As substituting for Se in HfReS2Se2 [P-6m2] (under +2.4% of biaxial strain in the (0001) plane (on the ordered crystal's own axes), 1 in 8) was studied in DFT-PBE (remark: doubtful: it includes the strain energy of another functional's geometry), where its substitutional energy equals 1.99 eV.

The (110) face of zinc-blende mercury selenide [F-43m, No. 216] (13.1 Å film) was studied in optB88-vdW (remark: doubtful: it includes the strain energy of another functional's geometry), where its surface energy equals 0.29 J m-2.

La6In2CO [P4/mmm, No. 123] was studied in DFT-PBE, where its a equals 5.172 angstrom and its unit cell dimension c equals 10.35 angstrom.

Zr3Ti2Si3 [P63/mcm, No. 193] was studied in LAK, where its near-Fermi-level density of states (DOS, window half-width ≈ 0.4 eV) equals 0.532 states/eV per atom.